Calculated properties

| formula | symmetry | functional | result |
|---|---|---|---|
| NbTaVC3 | Cm | DFT (PBE) | density of electronic states g(E) within roughly 0.4 eV on either side of the Fermi level 0.440 states/eV per atom |
| Sn3V10Si3 | P-62m | r2SCAN meta-GGA | density of electronic states g(E) within roughly 0.4 eV on either side of the Fermi level 0.737 states/eV per atom |
| MoGeO4 | Cmmm | DFT (PBEsol) | density of electronic states g(E) within roughly 0.4 eV on either side of the Fermi level 0.363 states/eV per atom; largest atomic spin magnetic moment 0.786 Bohr magnetons |
| GeSi9C4 | Cm | r2SCAN meta-GGA | density of electronic states g(E) within roughly 0.4 eV on either side of the Fermi level 0.081 states/eV per atom |